FeNiGa$_{6}$ (space group Pmn2$_{1}$, #31) by HSE06 (remark: doubtful: it includes the strain energy of another functional's geometry) → alloy formation enthalpy from the P42/mnm parent compounds NiGa$_{3}$ and FeGa$_{3}$ -8.030 meV/atom